When Im-3m Mo(110) on Fd-3m Ge(110) is calculated with r2SCAN+rVV10 with HSE06 band edges (remark: this method failed a lab check: a barrier's change between two metals on one substrate), the electron Schottky barrier is 0.56 eV and the hole Schottky barrier is 0.11 eV.
We ran r2SCAN with hybrid band edges on amorphous Sc0.9Sr0.1O1.45 on GaN (remark: a learned potential made the glass; this method failed a lab check: barrier for electrons) and found that its conduction band offset (insulator minus the semiconductor) is 1.735 eV.
We ran r2SCAN with HSE06 band edges on the YCu5/AlN (000-1) contact (remark: this method failed its lab check) and found that its electron Schottky barrier is 2.40 eV and its hole Schottky barrier is 3.21 eV.
We ran r2SCAN with HSE06 band edges on the Pt2Si/CdZnTe2 (110) contact (remark: this method failed a lab check: a barrier's change between two contacts on one III–V crystal; this method failed a lab check: a barrier's change between two nitrides or other such compounds on Si or Ge) and found that its electron Schottky barrier is 0.62 eV and its hole Schottky barrier is 0.86 eV.
We ran r2SCAN+rVV10 with HSE06 band edges on P42/n Nb3Si(100) on P63/mmc Na3Sb(10-11) (remark: this method failed a lab check: a barrier's change between two metals on one substrate) and found that its electron Schottky barrier is -0.35 eV and its hole Schottky barrier is 1.24 eV.
We ran r2SCAN with HSE06 band edges on the ScPd/F-terminated diamond (100) contact (remark: this method failed its lab check) and found that its electron Schottky barrier is 0.41 eV and its hole Schottky barrier is 4.89 eV.
When the hexagonal Ta2GaC (0001)/tetragonal HgCdTe2 (100) [zincblende (110)] interface is calculated with r2SCAN+rVV10 with HSE06 band edges (remark: this method failed a lab check: a barrier's change between two metals on one substrate), the electron Schottky barrier is -0.58 eV and the hole Schottky barrier is 1.01 eV.
We ran r2SCAN with HSE06 band edges on TaNi2Ga on BeTe(110) (remark: this method failed its lab check) and found that its electron Schottky barrier is 1.75 eV and its hole Schottky barrier is 0.66 eV.
When amorphous Al0.8Sc0.2O1.5 on Ge is calculated with r2SCAN with hybrid band edges (remark: a learned potential made the glass; this method failed its lab check), the conduction band offset (insulator minus the semiconductor) is 2.719 eV and the valence band offset (barrier for holes from the semiconductor into the insulator) is 3.645 eV.
We ran r2SCAN+rVV10 with HSE06 band edges on Fm-3m TiC(100) on Ima2 Sr2In2O5(100) (remark: this method failed a lab check: a barrier's change between two metals on one substrate) and found that its electron Schottky barrier is 1.78 eV and its hole Schottky barrier is 0.52 eV.
We ran r2SCAN+rVV10 with HSE06 band edges on the In (101)–CdF2 (110) (fluorite type) interface and found that its electron Schottky barrier is 0.23 eV.
We ran r2SCAN with hybrid band edges on amorphous Y2O3 on GaSb (remark: a learned potential made the glass; this method failed its lab check) and found that its conduction band offset (insulator minus the semiconductor) is 1.888 eV and its valence band offset (barrier for holes from the semiconductor into the insulator) is 3.059 eV.
When Cl as an interstitial at the interface of TiC(111) on 4H-SiC(0001) (3.05×10¹⁴ per cm²) is calculated with r2SCAN meta-GGA (remark: the cell has a built-in field; a lone dopant may differ; an idealized interface; this method failed its lab check on Si and Ge), the n-type Schottky barrier height is 0.81 eV and the hole barrier height is 1.79 eV.
We ran r2SCAN+rVV10 with HSE06 band edges on the Cu (111)–YVO4 (110) (zircon type) interface and found that its electron Schottky barrier is 0.37 eV.
When the Pt/GaSb (100) contact is calculated with r2SCAN with HSE06 band edges (remark: this method failed a lab check: a barrier's change between two contacts on one III–V crystal; this method failed a lab check: a barrier's change between two nitrides or other such compounds on Si or Ge), the electron Schottky barrier is 0.45 eV and the hole Schottky barrier is 0.09 eV.
When C2/m TaSb2(10-1) on C2/m ZnV2O6(10-1) is calculated with r2SCAN+rVV10 with HSE06 band edges (remark: this method failed a lab check: a barrier's change between two metals on one substrate), the electron Schottky barrier is 0.94 eV and the hole Schottky barrier is 2.64 eV.
We ran r2SCAN+rVV10 with HSE06 band edges on Ta(110) on LaPO4(001) (monazite structure) and found that its electron Schottky barrier is 2.58 eV.
We ran r2SCAN+rVV10 with HSE06 band edges on the tetragonal YSi2 (001)/cubic SrTiO3 (100) interface (remark: this method failed a lab check: a barrier's change between two metals on one substrate) and found that its electron Schottky barrier is 0.42 eV and its hole Schottky barrier is 2.91 eV.
We ran r2SCAN+rVV10 with HSE06 band edges on the Pb (111)–Ca-terminated CaZrO3 (010) (orthorhombic perovskite type) interface and found that its electron Schottky barrier is 2.35 eV.
When the Ag (001)–LaScO3 (100) (orthorhombic perovskite type) interface is calculated with r2SCAN+rVV10 with HSE06 band edges, the electron Schottky barrier is 2.62 eV.
When the K/SiGe (110) contact is calculated with r2SCAN with HSE06 band edges, the electron Schottky barrier is 0.79 eV and the hole Schottky barrier is 0.24 eV.
When the NbS/Si (110) contact is calculated with r2SCAN with HSE06 band edges (remark: this method failed its lab check), the electron Schottky barrier is 0.09 eV and the hole Schottky barrier is 1.03 eV.
We ran r2SCAN+rVV10 with HSE06 band edges on the Cr (110)–TeO2 (101) (paratellurite type) interface (remark: the interface didn't stay intact) and found that its electron Schottky barrier is 2.01 eV.
When the TaNi3/GaN (0001) contact is calculated with r2SCAN with HSE06 band edges (remark: this method failed its lab check), the electron Schottky barrier is 0.77 eV and the hole Schottky barrier is 2.38 eV.